Relaxed structures from a DFT study of interstitial C at the threading edge (a-type) dislocation in AlN (P63mc)

They can include metastable forms and reference structures, such as a clean host or a free molecule. Learned potentials proposed many of the starting structures, and made any amorphous part.

The defect in the dipole's cell (Al340CN340, charge +1, net moment 1 μB), relaxed in r2SCAN:
681
Lattice="26.4386 0 -0.0002 1.6211 26.9622 -0.0001 0 0 9.9566" pbc="T T T"
Al 20.852 19.051 0.004
N 8.984 9.053 1.816
N 22.188 0.119 1.902
N 18.923 0.152 1.905
N 25.495 0.246 1.898
N 2.388 0.44 1.895
N 15.595 0.354 1.901
N 5.703 0.61 1.896
N 12.274 0.563 1.899
N 8.987 0.671 1.898
N 20.574 2.801 1.896
N 23.803 2.821 1.895
N 0.64 2.938 1.895
N 17.334 2.88 1.898
N 3.96 3.116 1.895
N 14.03 3.064 1.898
N 7.322 3.315 1.899
N 10.673 3.292 1.899
N 19.016 5.508 1.892
N 22.188 5.477 1.891
N 25.372 5.526 1.891
N 15.815 5.621 1.897
N 2.161 5.656 1.895
N 12.531 5.838 1.903
N 5.462 5.873 1.903
N 8.985 6.243 1.929
N 20.664 8.191 1.883
N 23.722 8.195 1.882
N 17.623 8.276 1.883
N 26.771 8.29 1.882
N 14.632 8.447 1.879
N 3.332 8.473 1.877
N 11.755 8.727 1.854
N 6.208 8.756 1.851
N 22.194 10.903 1.876
N 19.218 10.961 1.876
N 25.173 10.965 1.875
N 1.679 11.138 1.875
N 16.274 11.124 1.876
N 4.588 11.372 1.867
N 13.373 11.357 1.869
N 7.487 11.613 1.853
N 10.482 11.606 1.854
N 20.727 13.642 1.87
N 23.667 13.64 1.869
N 17.803 13.8 1.875
N 26.581 13.813 1.874
N 3.06 14.023 1.872
N 14.897 14.024 1.875
N 5.988 14.228 1.867
N 11.975 14.226 1.868
N 8.983 14.297 1.865
N 22.211 16.32 1.86
N 19.309 16.456 1.871
N 25.061 16.494 1.872
N 1.542 16.682 1.873
N 16.415 16.699 1.879
N 4.482 16.872 1.874
N 13.477 16.881 1.875
N 7.476 16.973 1.872
N 10.488 16.976 1.872
N 20.838 19.077 1.866
N 23.595 19.309 1.851
N 26.425 19.32 1.869
N 18.002 19.361 1.881
N 2.915 19.51 1.876
N 15.046 19.536 1.88
N 5.932 19.629 1.877
N 12.031 19.642 1.879
N 8.982 19.674 1.878
N 24.253 21.638 1.876
N 20.02 21.907 1.897
N 16.851 22.124 1.894
N 27.51 22.069 1.889
N 4.244 22.228 1.887
N 7.403 22.319 1.886
N 10.554 22.333 1.887
N 13.7 22.266 1.889
N 22.163 24.336 1.918
N 25.539 24.478 1.905
N 18.754 24.613 1.906
N 2.458 24.738 1.894
N 15.448 24.824 1.898
N 5.737 24.899 1.892
N 8.976 24.979 1.892
N 12.201 24.954 1.894
C 23.29 20.66 2.019
Al 22.188 1.947 2.474
Al 18.941 1.978 2.475
Al 25.463 2.057 2.473
Al 2.337 2.233 2.474
Al 15.644 2.156 2.476
Al 5.672 2.413 2.474
Al 12.316 2.367 2.476
Al 8.993 2.485 2.475
Al 20.594 4.609 2.476
Al 23.788 4.627 2.475
Al 0.575 4.736 2.476
Al 17.391 4.686 2.477
Al 3.853 4.903 2.478
Al 14.133 4.857 2.479
Al 7.223 5.107 2.495
Al 10.785 5.08 2.501
Al 19.113 7.308 2.479
Al 22.192 7.276 2.478
Al 25.278 7.325 2.478
Al 1.905 7.448 2.48
Al 16.06 7.418 2.481
Al 4.903 7.635 2.481
Al 13.065 7.606 2.482
Al 7.722 7.936 2.489
Al 10.232 7.914 2.487
Al 20.687 9.983 2.478
Al 23.7 9.986 2.478
Al 17.694 10.073 2.478
Al 26.699 10.084 2.477
Al 14.744 10.247 2.476
Al 3.215 10.268 2.475
Al 6.118 10.525 2.471
Al 11.844 10.504 2.471
Al 8.983 10.749 2.469
Al 19.219 12.745 2.476
Al 22.194 12.68 2.477
Al 25.171 12.745 2.476
Al 1.668 12.93 2.474
Al 16.283 12.919 2.475
Al 13.374 13.146 2.473
Al 4.587 13.154 2.473
Al 7.503 13.36 2.474
Al 10.463 13.355 2.474
Al 20.713 15.408 2.474
Al 23.677 15.398 2.481
Al 17.791 15.586 2.477
Al 26.591 15.595 2.47
Al 3.072 15.807 2.474
Al 14.889 15.816 2.475
Al 6.007 15.998 2.475
Al 11.958 15.999 2.475
Al 8.984 16.064 2.475
Al 22.201 18.053 2.462
Al 19.336 18.227 2.481
Al 25.072 18.254 2.46
Al 1.516 18.459 2.478
Al 16.465 18.493 2.479
Al 4.461 18.652 2.474
Al 13.508 18.665 2.476
Al 7.471 18.751 2.474
Al 10.499 18.755 2.475
Al 26.067 21.042 2.458
Al 18.339 21.129 2.476
Al 2.724 21.283 2.468
Al 15.226 21.317 2.474
Al 5.855 21.411 2.471
Al 12.106 21.426 2.473
Al 8.983 21.458 2.472
Al 23.894 23.578 2.454
Al 20.345 23.669 2.483
Al 27.305 23.843 2.473
Al 17.034 23.905 2.476
Al 4.145 24.012 2.471
Al 7.377 24.108 2.472
Al 10.581 24.123 2.473
Al 13.789 24.055 2.473
Al 22.17 26.218 2.475
Al 25.489 26.323 2.465
Al 18.828 26.411 2.478
Al 2.392 26.528 2.473
Al 15.509 26.619 2.475
Al 5.703 26.692 2.472
Al 8.977 26.778 2.472
Al 12.229 26.754 2.473
Al 21.325 20.749 2.55
N 7.691 7.842 4.34
N 10.264 7.826 4.34
N 6.121 10.498 4.35
N 8.982 10.719 4.325
N 7.51 13.341 4.348
N 10.454 13.335 4.349
N 22.208 17.966 4.316
N 25.016 18.219 4.335
N 18.94 1.995 4.388
N 22.189 1.966 4.386
N 25.468 2.088 4.381
N 15.644 2.179 4.388
N 2.337 2.261 4.383
N 5.673 2.438 4.388
N 12.312 2.392 4.391
N 8.992 2.506 4.39
N 20.596 4.618 4.38
N 23.789 4.64 4.379
N 17.396 4.697 4.382
N 0.572 4.755 4.379
N 3.846 4.925 4.383
N 14.138 4.875 4.386
N 7.232 5.136 4.391
N 10.765 5.114 4.392
N 19.119 7.304 4.371
N 22.193 7.275 4.372
N 25.273 7.324 4.37
N 1.89 7.441 4.367
N 16.074 7.407 4.369
N 4.869 7.611 4.36
N 13.096 7.58 4.362
N 20.686 9.971 4.366
N 23.703 9.977 4.366
N 17.689 10.055 4.366
N 26.704 10.07 4.365
N 3.22 10.25 4.362
N 14.739 10.226 4.364
N 11.839 10.475 4.352
N 19.205 12.722 4.362
N 22.193 12.664 4.362
N 25.184 12.727 4.361
N 1.684 12.909 4.362
N 16.268 12.897 4.364
N 4.599 13.136 4.359
N 13.36 13.123 4.361
N 20.696 15.371 4.352
N 23.688 15.367 4.356
N 17.778 15.565 4.364
N 26.606 15.571 4.355
N 3.077 15.796 4.363
N 14.878 15.796 4.365
N 6.012 15.985 4.359
N 11.949 15.983 4.36
N 8.982 16.053 4.357
N 19.344 18.204 4.356
N 1.471 18.461 4.366
N 16.47 18.476 4.37
N 4.445 18.646 4.367
N 7.465 18.747 4.366
N 10.496 18.749 4.367
N 13.508 18.654 4.369
N 21.437 20.731 4.412
N 18.38 21.129 4.393
N 25.94 21.088 4.369
N 2.686 21.287 4.375
N 15.242 21.318 4.383
N 5.84 21.416 4.376
N 12.111 21.429 4.377
N 8.98 21.463 4.375
N 23.925 23.6 4.373
N 20.382 23.691 4.407
N 17.048 23.922 4.392
N 27.288 23.865 4.388
N 4.135 24.027 4.383
N 7.374 24.122 4.381
N 10.582 24.136 4.381
N 13.794 24.069 4.385
N 22.174 26.231 4.397
N 18.833 26.434 4.393
N 25.497 26.372 4.377
N 2.39 26.557 4.384
N 15.509 26.642 4.389
N 5.702 26.716 4.385
N 8.977 26.798 4.385
N 12.228 26.774 4.386
Al 12.541 5.846 4.939
Al 5.45 5.883 4.937
Al 8.983 6.301 4.859
Al 8.984 8.993 4.938
Al 18.911 0.19 4.964
Al 22.19 0.165 4.964
Al 25.513 0.304 4.962
Al 15.588 0.384 4.965
Al 2.396 0.476 4.963
Al 5.707 0.636 4.961
Al 12.271 0.587 4.963
Al 8.987 0.692 4.961
Al 20.571 2.826 4.963
Al 17.329 2.906 4.962
Al 23.807 2.851 4.961
Al 0.646 2.974 4.96
Al 3.962 3.146 4.958
Al 14.027 3.09 4.96
Al 7.323 3.342 4.952
Al 10.671 3.32 4.953
Al 19.019 5.518 4.961
Al 22.189 5.488 4.961
Al 25.371 5.54 4.959
Al 15.822 5.631 4.956
Al 2.154 5.671 4.954
Al 20.663 8.185 4.964
Al 23.722 8.19 4.964
Al 17.624 8.266 4.964
Al 26.77 8.282 4.963
Al 14.637 8.431 4.963
Al 3.328 8.458 4.962
Al 6.213 8.72 4.953
Al 11.751 8.692 4.953
Al 19.207 10.94 4.966
Al 22.192 10.884 4.967
Al 25.181 10.944 4.966
Al 1.692 11.114 4.963
Al 16.262 11.102 4.964
Al 4.602 11.348 4.96
Al 13.36 11.332 4.961
Al 7.499 11.583 4.958
Al 10.47 11.575 4.958
Al 20.709 13.605 4.969
Al 23.674 13.6 4.971
Al 17.784 13.775 4.966
Al 26.603 13.776 4.965
Al 3.08 13.999 4.963
Al 14.878 13.998 4.963
Al 6.006 14.206 4.962
Al 11.959 14.203 4.962
Al 8.984 14.28 4.96
Al 22.186 16.234 4.97
Al 19.294 16.429 4.969
Al 25.09 16.409 4.968
Al 1.555 16.658 4.969
Al 16.4 16.674 4.967
Al 4.496 16.853 4.966
Al 13.465 16.861 4.966
Al 7.481 16.96 4.964
Al 10.484 16.962 4.964
Al 20.86 19.054 4.958
Al 18.015 19.337 4.973
Al 26.367 19.303 4.981
Al 2.901 19.496 4.972
Al 15.05 19.521 4.97
Al 5.928 19.622 4.967
Al 12.032 19.634 4.967
Al 8.982 19.669 4.966
Al 20.088 21.886 4.978
Al 16.868 22.126 4.97
Al 27.512 22.088 4.976
Al 4.24 22.237 4.967
Al 7.404 22.327 4.965
Al 10.556 22.339 4.965
Al 13.705 22.271 4.968
Al 22.138 24.403 4.972
Al 18.754 24.635 4.973
Al 25.591 24.606 4.971
Al 2.47 24.775 4.969
Al 15.448 24.843 4.968
Al 5.742 24.921 4.965
Al 8.979 24.996 4.963
Al 12.201 24.97 4.964
Al 23.518 18.88 5.131
Al 24.446 21.986 5.133
N 11.755 8.726 6.832
N 6.208 8.756 6.83
N 8.984 9.053 6.794
N 4.588 11.373 6.846
N 13.373 11.357 6.848
N 7.487 11.613 6.831
N 10.482 11.606 6.832
N 20.718 13.622 6.848
N 23.669 13.623 6.848
N 5.989 14.228 6.845
N 11.974 14.226 6.846
N 8.984 14.298 6.843
N 22.188 16.258 6.834
N 25.086 16.443 6.844
N 20.821 19.019 6.821
N 26.39 19.323 6.847
N 22.191 0.137 6.882
N 18.922 0.159 6.883
N 25.508 0.275 6.876
N 2.391 0.444 6.873
N 15.596 0.352 6.879
N 5.704 0.611 6.874
N 12.274 0.562 6.877
N 8.987 0.671 6.877
N 20.572 2.806 6.874
N 23.804 2.827 6.874
N 0.645 2.947 6.873
N 17.333 2.881 6.876
N 3.962 3.118 6.873
N 14.03 3.063 6.877
N 7.322 3.315 6.877
N 10.673 3.291 6.878
N 19.015 5.508 6.87
N 22.188 5.478 6.869
N 25.373 5.527 6.87
N 15.814 5.62 6.875
N 2.163 5.658 6.873
N 12.531 5.837 6.882
N 5.463 5.874 6.881
N 8.985 6.243 6.908
N 20.663 8.189 6.861
N 23.722 8.194 6.861
N 17.622 8.274 6.861
N 26.772 8.289 6.86
N 14.632 8.446 6.857
N 3.334 8.473 6.855
N 22.193 10.897 6.854
N 19.215 10.954 6.854
N 25.174 10.959 6.853
N 1.682 11.134 6.853
N 16.273 11.122 6.855
N 17.799 13.795 6.853
N 26.59 13.8 6.852
N 3.061 14.024 6.851
N 14.896 14.023 6.853
N 19.301 16.441 6.851
N 1.543 16.682 6.854
N 16.411 16.698 6.857
N 4.483 16.872 6.851
N 13.475 16.881 6.853
N 7.476 16.973 6.85
N 10.487 16.976 6.851
N 23.532 19.052 6.905
N 17.997 19.358 6.86
N 2.907 19.51 6.855
N 15.043 19.536 6.858
N 5.928 19.629 6.856
N 12.029 19.642 6.857
N 8.981 19.674 6.856
N 20.055 21.891 6.882
N 24.399 21.916 6.924
N 16.857 22.123 6.871
N 27.52 22.07 6.861
N 4.244 22.227 6.864
N 7.403 22.319 6.864
N 10.554 22.333 6.865
N 13.701 22.266 6.867
N 22.175 24.365 6.899
N 18.764 24.604 6.887
N 25.58 24.58 6.88
N 2.463 24.745 6.873
N 15.451 24.822 6.876
N 5.738 24.899 6.87
N 8.977 24.979 6.871
N 12.202 24.954 6.873
Al 6.119 10.525 7.449
Al 11.843 10.504 7.449
Al 8.983 10.749 7.447
Al 26.007 21.079 7.432
Al 2.717 21.287 7.448
Al 5.853 21.411 7.449
Al 27.302 23.851 7.445
Al 4.145 24.012 7.449
Al 7.377 24.108 7.45
Al 18.939 1.982 7.454
Al 22.187 1.957 7.453
Al 25.47 2.072 7.454
Al 2.34 2.236 7.453
Al 15.644 2.154 7.455
Al 5.673 2.413 7.452
Al 12.316 2.367 7.454
Al 8.993 2.485 7.453
Al 20.593 4.611 7.454
Al 23.789 4.631 7.454
Al 0.578 4.74 7.455
Al 17.391 4.686 7.455
Al 3.854 4.904 7.456
Al 14.133 4.856 7.458
Al 7.223 5.107 7.474
Al 10.785 5.079 7.479
Al 19.112 7.308 7.457
Al 22.192 7.276 7.456
Al 25.278 7.325 7.457
Al 1.906 7.448 7.459
Al 16.059 7.417 7.459
Al 4.904 7.635 7.46
Al 13.065 7.605 7.461
Al 7.722 7.936 7.467
Al 10.232 7.914 7.465
Al 20.686 9.98 7.456
Al 23.701 9.984 7.456
Al 17.692 10.069 7.457
Al 26.701 10.082 7.456
Al 14.742 10.246 7.454
Al 3.218 10.267 7.454
Al 19.212 12.735 7.456
Al 22.192 12.672 7.456
Al 25.175 12.738 7.455
Al 1.674 12.924 7.453
Al 16.279 12.916 7.453
Al 13.373 13.145 7.451
Al 4.588 13.155 7.451
Al 7.504 13.36 7.452
Al 10.463 13.355 7.452
Al 20.698 15.38 7.459
Al 23.68 15.382 7.454
Al 17.783 15.579 7.456
Al 26.601 15.579 7.457
Al 3.073 15.809 7.453
Al 14.886 15.816 7.454
Al 6.008 15.998 7.453
Al 11.957 15.999 7.454
Al 8.984 16.065 7.453
Al 22.185 17.983 7.468
Al 19.317 18.208 7.462
Al 25.04 18.217 7.461
Al 1.492 18.468 7.451
Al 16.459 18.493 7.457
Al 4.455 18.653 7.453
Al 13.506 18.665 7.454
Al 7.469 18.751 7.452
Al 10.498 18.755 7.453
Al 21.284 20.649 7.501
Al 18.337 21.124 7.457
Al 15.227 21.317 7.452
Al 12.106 21.426 7.451
Al 8.983 21.458 7.45
Al 23.951 23.63 7.455
Al 20.372 23.669 7.463
Al 17.038 23.905 7.454
Al 10.582 24.123 7.451
Al 13.79 24.055 7.452
Al 22.172 26.228 7.453
Al 18.832 26.408 7.455
Al 25.506 26.366 7.458
Al 2.395 26.535 7.451
Al 15.51 26.618 7.453
Al 5.704 26.693 7.45
Al 8.978 26.778 7.451
Al 12.229 26.754 7.452
N 25.273 7.323 9.349
N 1.89 7.441 9.346
N 16.075 7.407 9.348
N 4.869 7.611 9.338
N 13.096 7.58 9.34
N 7.691 7.842 9.318
N 10.264 7.825 9.318
N 20.686 9.972 9.345
N 23.703 9.977 9.345
N 17.69 10.056 9.345
N 26.704 10.07 9.344
N 3.22 10.249 9.341
N 14.739 10.225 9.343
N 6.121 10.497 9.328
N 11.839 10.475 9.33
N 8.982 10.719 9.303
N 19.208 12.725 9.342
N 22.194 12.665 9.341
N 25.183 12.727 9.341
N 1.683 12.91 9.342
N 16.268 12.896 9.343
N 4.599 13.135 9.337
N 13.36 13.123 9.339
N 7.51 13.34 9.326
N 10.454 13.335 9.327
N 20.706 15.379 9.34
N 23.689 15.373 9.334
N 17.779 15.564 9.343
N 26.601 15.573 9.345
N 3.08 15.793 9.341
N 14.878 15.796 9.344
N 6.014 15.984 9.337
N 11.949 15.983 9.338
N 8.983 16.053 9.336
N 22.21 17.985 9.339
N 19.341 18.203 9.34
N 25.039 18.212 9.343
N 1.49 18.455 9.341
N 16.468 18.475 9.348
N 4.454 18.644 9.344
N 7.468 18.746 9.344
N 10.497 18.749 9.345
N 13.507 18.654 9.347
N 21.417 20.712 9.323
N 26.053 21.083 9.349
N 18.941 1.994 9.367
N 22.19 1.962 9.366
N 25.466 2.083 9.364
N 15.644 2.178 9.366
N 2.337 2.261 9.362
N 5.674 2.439 9.367
N 12.312 2.392 9.369
N 8.992 2.507 9.368
N 20.596 4.617 9.359
N 23.788 4.639 9.358
N 17.396 4.697 9.361
N 0.572 4.754 9.359
N 3.846 4.925 9.362
N 14.138 4.875 9.364
N 7.233 5.136 9.37
N 10.765 5.114 9.37
N 19.119 7.304 9.35
N 22.193 7.275 9.35
N 18.373 21.128 9.369
N 2.711 21.29 9.359
N 15.241 21.317 9.36
N 5.848 21.416 9.354
N 12.111 21.429 9.355
N 8.982 21.463 9.353
N 23.926 23.587 9.397
N 20.385 23.687 9.383
N 17.048 23.921 9.37
N 27.295 23.867 9.366
N 4.138 24.029 9.362
N 7.375 24.123 9.359
N 10.582 24.136 9.359
N 13.794 24.069 9.363
N 22.175 26.227 9.378
N 18.834 26.432 9.37
N 25.496 26.354 9.377
N 2.391 26.558 9.363
N 15.51 26.642 9.367
N 5.703 26.717 9.363
N 8.978 26.799 9.363
N 12.228 26.774 9.365
Al 23.515 19.188 9.707
Al 24.338 21.78 9.715
Al 8.982 6.301 9.837
Al 18.912 0.187 9.941
Al 22.19 0.158 9.942
Al 25.509 0.294 9.942
Al 15.589 0.383 9.943
Al 2.396 0.476 9.941
Al 5.707 0.636 9.939
Al 12.271 0.587 9.941
Al 8.988 0.692 9.939
Al 20.572 2.824 9.941
Al 23.806 2.848 9.94
Al 17.329 2.905 9.94
Al 0.645 2.971 9.939
Al 3.962 3.146 9.937
Al 14.027 3.09 9.938
Al 7.323 3.342 9.931
Al 10.672 3.32 9.931
Al 19.019 5.518 9.939
Al 22.189 5.488 9.94
Al 25.37 5.54 9.938
Al 15.822 5.631 9.934
Al 2.153 5.67 9.933
Al 12.541 5.846 9.917
Al 5.449 5.883 9.915
Al 20.663 8.186 9.943
Al 23.722 8.191 9.942
Al 17.625 8.267 9.943
Al 26.77 8.282 9.941
Al 14.637 8.431 9.942
Al 3.328 8.457 9.941
Al 6.213 8.719 9.931
Al 11.751 8.692 9.931
Al 8.983 8.993 9.917
Al 19.209 10.942 9.945
Al 22.193 10.886 9.945
Al 25.18 10.945 9.944
Al 1.692 11.115 9.942
Al 16.263 11.102 9.943
Al 4.602 11.348 9.939
Al 13.36 11.332 9.939
Al 7.499 11.582 9.936
Al 10.47 11.575 9.936
Al 20.713 13.611 9.948
Al 23.674 13.607 9.946
Al 17.785 13.775 9.945
Al 26.601 13.78 9.943
Al 3.08 13.998 9.941
Al 14.878 13.998 9.942
Al 6.006 14.205 9.94
Al 11.96 14.203 9.94
Al 8.984 14.279 9.938
Al 19.295 16.429 9.949
Al 25.078 16.436 9.942
Al 1.557 16.658 9.941
Al 16.4 16.674 9.945
Al 4.497 16.853 9.943
Al 13.466 16.861 9.944
Al 7.482 16.96 9.942
Al 10.485 16.962 9.942
Al 26.392 19.303 9.941
Al 2.911 19.497 9.945
Al 15.049 19.521 9.95
Al 5.933 19.622 9.944
Al 12.032 19.634 9.946
Al 8.984 19.669 9.944
Al 20.082 21.881 9.945
Al 27.534 22.091 9.941
Al 4.251 22.239 9.944
Al 7.407 22.327 9.943
Al 10.557 22.339 9.944
Al 13.705 22.271 9.946
Al 22.14 24.393 9.943
Al 18.754 24.634 9.948
Al 25.576 24.558 9.945
Al 2.469 24.775 9.942
Al 15.448 24.844 9.946
Al 5.743 24.922 9.942
Al 8.98 24.997 9.942
Al 12.201 24.971 9.943
Al 22.201 16.259 9.952
Al 18.011 19.338 9.952
Al 16.865 22.126 9.95
